Simulation summary

We ran HSE06 on CuGaSiTe₄ (I4̄, tetragonal) and found that its computed minimum direct band gap is 2.11 eV, its computed SOC-corrected band gap is 1.56 eV, its ρ_calc is 5.34 g/cc and its E_hull (compound itself excluded from the hull) is 13 meV per atom. Experiment gives CuGaSiTe4 (tetragonal) a density of 5.25 g/cm³ (calculated from X-ray cell).